formula  system  functional  remark  energy relative to O on the surface [eV]
subsurface interstitial O under the Ru/Si-terminated CsCl-type RuSi(110) surface  least strongly bound atom of the O adlayer (9.6 nm⁻², 7 per cell), lowest-energy site at a depth of up to 2.15 Å, other adatoms remaining on the surface  r2SCAN+rVV10 on rescaled rev-vdW-DF2 geometries  the same calculation in rev-vdW-DF2 missed its lab check on pure metals; the layer reconstructs the surface, and other reconstructions may be lower; a whole plane shifted sideways, so it may depend on the slab's size; metastable, as a structure with another adatom moved lies lower; reference state: metastable, as a structure with another adatom moved lies lower  0.97